First-principles data

| Crystal | Space group | Method | Result | measured |
|---|---|---|---|---|
| K2NiF4-type Ca₂SiO₄ | - | r2SCAN+rVV10 | formation enthalpy -3.25 eV per atom | Ca2SiO4 (β, P21/c): formation enthalpy -2307.5 kJ/mol, or -3.4165 eV/atom |
| BaAgSF | P4/nmm, No. 129 | evGW0 from r2SCAN | evGW0 direct band gap 3.03 eV | - |